We ran r2SCAN+rVV10 on NF<sub>3</sub> on pristine hexagonal wurtzite ZnO(10-10) (molecular adsorbate, areal density 0.75 nm⁻²) (remark: at best metastable, as a reacted form is lower in r2SCAN+rVV10) and found that its d<sub>min</sub>(N_ads-Zn_surf) is 2.36 angstrom and its largest Δd(F-N) on adsorption is -0.014 angstrom.